| Formula | Symmetry | Case | Theory | Remark | Result |
|---|---|---|---|---|---|
| H-passivated Si(100)-2×1 surface (one H per dimer atom) relative to amorphous SiO2 with 4.1 OH groups per nm² | - | initial uptake of MoCl5 after the inhibitor butylphosphonic acid (100 Pa; a full layer wherever it stays), partial pressure of the precursor: 10 Pa | transition-state theory on r2SCAN+rVV10 (no better than guessing on published processes) | this method missed its lab check on sticking probabilities; first steps on ideal surfaces, not a film's selectivity; one patch of a glass that a learned potential made; the slab has a lower form; this approach missed its lab check on selectivity; uptake on SiO2 is rough | log10(uptake rate on H-terminated Si / uptake rate on SiO2) at 250 °C -0.2; log10(uptake rate on H-terminated Si / uptake rate on SiO2) at 400 °C -0.1; log10(uptake rate on H-terminated Si / uptake rate on SiO2) at 550 °C 0.0 |
| product complex of the gas-phase ligand exchange Ru(CH3)Cp(CO)2 + BH3 → RuHCp(CO)2 + BH2CH3 | - | spin multiplicity 1 | ωB97X-D3(BJ) | - | Ru–C distance (bond broken in the reaction) 3.72 angstrom; MBO of the Ru–C bond that breaks in the reaction 0.00; B–H distance (bond broken in the reaction) 1.51 angstrom; MBO of the B–H bond that breaks in the reaction 0.27; r_Ru–H (bond formed during the reaction) 1.63 angstrom; Mayer bond order for the ruthenium–hydrogen bond established in the course of the reaction 0.60 |
| gaseous GaBr2(SMe2) | - | name: dibromo(dimethyl sulfide)gallium | ωB97M-V//ωB97X-D3(BJ) | not checked against measurements | adiabatic IP 6.38 eV |
| NiAl(110) (clean surface) | - | F atom (bonded to Mo, and to Al of the surface; F-Mo 2.21 Å, F-surface Al 1.78 Å; one of 2 alike) of intact adsorbed MoF6, 1.08 nm⁻² coverage | r2SCAN ΔSCF on r2SCAN+rVV10 geometries | not checked against measurements; partly dissociated, with a bond stretched by over 18% | ΔE_B(F 1s) relative to Mo-bonded F in MoF6 gas with the surface's pre-adsorption work function added -3.74 eV; initial-state contribution to the F 1s core-level shift relative to F bonded to Mo in gas-phase MoF6, with the work function of the adsorbate-free surface added -1.58 eV; final-state term of ΔBE(F 1s) vs. F bonded to Mo in gas-phase MoF6, after adding the work function Φ of the adsorbate-free surface -2.16 eV |
| the gas-phase reaction Mo(EtCp)2H2 → Mo(EtCp)2H + H | - | - | ωB97M(2)//PBE0-D3(BJ) | not checked against measurements | bond dissociation enthalpy at 298 K 290.4 kJ/mol |
| amorphous InGaZnO4 of low density (5.24 g/cm³) | - | O atom (neighbours In at 2.12 Å (which has 4 O), In at 2.20 Å (5 O), Ga at 2.21 Å (4 O), In at 2.44 Å (5 O); 3.09 Å from the defect) at an O vacancy (charge +1; the missing O was bonded to 2 Ga and 1 Zn; nearest metals Ga at 1.8 Å, Zn at 2.1 Å, Ga at 2.5 Å, In at 3.4 Å and In at 3.7 Å) | DFT-r2SCAN | not checked against measurements; a learned potential made the glass; this form is never the stable one in HSE06 | ¹⁷O isotropic hfcc -68.1 MHz; principal ¹⁷O HFCC (smallest in magnitude) -55.5 MHz; oxygen-17 principal hyperfine parameter A of intermediate magnitude -55.8 MHz; principal ¹⁷O HFCC (largest in magnitude) -93.1 MHz |
| adsorbate-free Si(100) with tilted dimers in a p(2×2) arrangement | - | band of the symmetric C-H stretch of CH3 bonded to C (4 modes per cell) at the reacting site after the step Hf(NEtMe)4 → Hf(NEtMe)3* + NEtMe*, simulation cell of 1.2 nm² | DFT-PBEsol | the product may have lower forms | intensity-weighted mean harmonic frequency 2932 cm^-1 |
| TiSi2 | #70 | free-standing 0.56 nm diameter [001] nanowire, crystal axes a, b, c in increasing length, each repeating unit containing 15 atoms as Ti5Si10 | DFT-r2SCAN | partly reconstructed from the ideal cut; magnetic here, unlike the bulk, perhaps spuriously | N(E_F) (with broadening, E_F within the gap) 0.0263 states/(eV atom) |
| LuPb3 | #221 | DFT-r2SCAN optimised crystal structure | DFT-r2SCAN | - | resistivity–mean free path product, constant-λ approximation 9.93 ×10⁻¹⁶ Ω m² |
| a 5-atom In cluster on a free monolayer of MoS2, with one top S in 16 missing | - | lowest form found, unreacted with the surface | rev-vdW-DF2 | the same calculation in r2SCAN+rVV10 missed its lab check; each separated part has a vacancy of its own; the flat form isn't level | per-atom dissociation energy of the supported cluster into isolated adatoms -0.34 eV; reaction energy for cluster(N) → cluster(N−1) + isolated adatom, all adsorbed -0.70 eV; fragmentation energy into adsorbed clusters of 3 and 2 atoms -0.55 eV |
| 0.25 ML O(fcc)/Ir(111)-(2×2) | - | C atom (in CH3Zn; bonded to 3 H and Zn) of reacted ZnMe2 (split into CH3Zn (on Ir) and CH3 (on Ir)), 0.98 nm⁻² coverage | RPBE ΔSCF on r2SCAN+rVV10 geometries | its lab check passed, but had no case like this; other products may be lower | C 1s core-level binding energy relative to E_F (calibrated against one experimental peak) 282.81 eV |
| V_N near the Si3N4/GaN interface on the polar faces of GaN | - | 3.4 Å into the amorphous Si3N4 from interface 1, the Ga face, (0001), of GaN against Si3N4, total charge +2, reaction: H in the N vacancy → the vacancy + H on a nearby anion | HISS + transition-state theory with a kT/h prefactor | one path at one site in one model; the reactants have a lower arrangement; not checked against measurements | log10 of the forward rate constant (s⁻¹) from the ZPE-corrected barrier at 125 °C -9.0; log10 of the forward rate constant (s⁻¹) from the ZPE-corrected barrier at 400 °C 0.2 |
| aqueous [Ag(C3H4N2)(H2O)2]⁺ ion | - | T-shaped, singlet, ligand bound by 1 ring N, protonated at ring N; ligand, in any protonation state: imidazole | ωB97M-V/SMD//B3LYP-D4 with no outer waters | - | Ag–ligand Wiberg bond order (ring N donor) 0.29; Ag–O_w Wiberg bond index (min) 0.04; maximum Ag–OH₂ Wiberg bond index 0.16 |
| clean tungsten (110) surface | - | HfCl4 adsorbed on a full inhibitor layer of benzotriazole (bound by benzotriazole → C6H5N3*; 2.0 per nm²), less one molecule per cell,, supercell area of 1.48 nm² | transition-state theory on r2SCAN+rVV10 | not checked against measurements; with estimated vibrations | molecular desorption activation energy from the local Arrhenius slope at 250 °C 3.17 eV; log10(A_des / s⁻¹) for molecular desorption at 250 °C 18.3; log10(k_des/s⁻¹) for molecular desorption at 150 °C -19.4; log10(k_des/s⁻¹) for molecular desorption at 250 °C -12.2; log10(k_des/s⁻¹) for molecular desorption at 350 °C -7.3 |
| alpha-BeO | - | lithium in an interstitial position | DFT-HSE06 | a lower state may be missing; this method missed its lab check on levels | ZPL for capture of a valence-band hole (initial charge state 0) 8.53 eV; Franck-Condon shift d_FC for capture of a hole by a center of charge 0 2.94 eV; average phonon energy for hole capture in charge state 0 93 meV; lower limit of the Huang-Rhys parameter for hole capture at q = 0 31.7; classical barrier ΔE_b for non-radiative hole capture in the 0 charge state 2.66 eV; PL band maximum ħω_max for radiative capture of a VBM hole in charge state 0 5.59 eV |
| low quartz (SiO2) | - | lead dopant on a silicon site, charge +1, spin 1/2, about C1 symmetry, nucleus: Pb with 4 O at 1.97 to 2.21 Å, part of the defect, 2.21 Å from the atom with the most spin | DFT-HSE06 | HSE06, which gave the structure, may spread the hole too far; the isotropic part lacks core polarization | principal ²⁰⁷Pb hyperfine value (smallest in size) -31.6 MHz; principal ²⁰⁷Pb hyperfine value (middle in size) -35.8 MHz; principal ²⁰⁷Pb hyperfine value (largest in size) -77.2 MHz |
| aqueous conversion of [B(HPO4)(OH)2]⁻ (trigonal planar, singlet, ligand bound by 1 phosphoryl O, protonated at phosphoryl O) to [B(H2PO4)(OH)3]⁻ (tetrahedral, singlet, ligand bound by 1 phosphoryl O, protonated at phosphoryl O ×2) | - | balanced by liquid water; ligand, in any protonation state: phosphate | PBE0-D3(BJ)/SMD//B3LYP-D4 with no outer waters | not checked against measurements | standard Gibbs free energy change at 25 °C 19.9 kJ/mol |
| SiC | #186 | 4H, under hydrostatic tensile stress | DFT-PBEsol | - | stress under hydrostatic tension at 0.8% mean linear strain 5.05 GPa; stress under hydrostatic tension at 2% mean linear strain 11.7 GPa; stress under hydrostatic tension at 4% mean linear strain 20.7 GPa; stress under hydrostatic tension at 6% mean linear strain 27.3 GPa; stress under hydrostatic tension at 8% mean linear strain 32.2 GPa; stress under hydrostatic tension at 10% mean linear strain 35.5 GPa |
| Cu3Al | Pmmn | stoichiometric crystal, with the a axis shorter than b | PBEsol + transition-state theory with r2SCAN vibrations | the same calculation in r2SCAN missed its lab check on diffusion in compounds; leaves out a mechanism that could be faster; a lower path may exist | Arrhenius activation energy of the c-axis mass-transport diffusion coefficient of Cu (not the tracer coefficient) at 300 °C 1.99 eV; log10 of the mass-transport (non-tracer) diffusion coefficient of Cu along the c axis in cm²/s at 100 °C -28.2; log10 of the mass-transport (non-tracer) diffusion coefficient of Cu along the c axis in cm²/s at 300 °C -18.8; log10 of the mass-transport (non-tracer) diffusion coefficient of Cu along the c axis in cm²/s at 400 °C -16.2 |
| gas-phase dissociative electron attachment e⁻ + WCp(CO)2(NO) → WCp(CO)2 + NO⁻ | - | - | B2GP-PLYP-D3(BJ)//ωB97X-D3(BJ) | not checked against measurements; a ground state's spin is unsure | E_th (thermochemical, 0 K) 4.68 eV |
| clean copper (111) surface | - | HfCl4 adsorbed on a full inhibitor layer of CF3COOH (bound by CF3COOH → C2O2F3* + ½ H2; 6.1 per nm²), less one molecule per cell,, supercell area of 1.48 nm² | transition-state theory on optB88-vdW//r2SCAN+rVV10 | not checked against measurements; it binds more strongly between the inhibitors; rates may be too high at low temperature; with estimated vibrations | molecular desorption activation energy from the local Arrhenius slope at 250 °C 0.68 eV; log10(k_des/s⁻¹) for molecular desorption at 150 °C 8.3; log10(k_des/s⁻¹) for molecular desorption at 250 °C 9.9; log10(k_des/s⁻¹) for molecular desorption at 350 °C 10.9 |
| elementary step *H2O + *Cl → *HCl + *OH on the Si-terminated (011) surface of IrSi (b < a < c setting) | - | - | RPBE//rev-vdW-DF2 | only an estimate, as no saddle converged | activation barrier from reactants adsorbed at infinite separation 0.54 eV |
| dissociative ionization of gaseous ReH3 into ReH2 + H⁺ + 2 e⁻ by electron impact | - | - | B2GP-PLYP-D3(BJ)//ωB97X-D3(BJ) | not checked against measurements; a ground state's spin is unsure | E_th (thermochemical, 0 K) 16.18 eV |
| amorphous TiO2 with 4.1 OH per 100 Å² of surface | - | MoO2Cl2 adsorbed on a full inhibitor layer of trimethoxy(propyl)silane (bound by Si(nPr)(OMe)3 + H* → SiC5H13O2* + CH4O; 2.0 per nm²), less one molecule per cell,, A = 1.46 nm², P = 10 Pa | transition-state theory on r2SCAN+rVV10 | not checked against measurements; one patch of a glass that a learned potential made; with estimated vibrations | lg θ_eq for molecular adsorption at 400 °C, with no reactions considered -4.1 |